With DFT (r2SCAN), we obtain for NbVO5 (Cm) (+4.5% shear strain between [010] and [100]) a mean electron mass of 1.50 electron masses.